First-principles data

We ran hybrid DFT (HSE06) on V_S^0 in hexagonal ordered ScSe0.5S0.5 in P6_3/mmc (32-atom host supercell) (remark: doubtful: the average over energy may be far from the value at the Fermi level itself, and can even change the other way) and found that its density of states within about 0.4 eV of the Fermi energy is 0.364 states/eV per atom.
We ran HISS on Sn_Al (site 1 of 2) in rhombohedral Al4Hf2ZrC6 in R-3m (on 1 of 16 sublattice sites) and found that its density of states within about 0.4 eV of the Fermi energy is 0.055 states/eV per atom.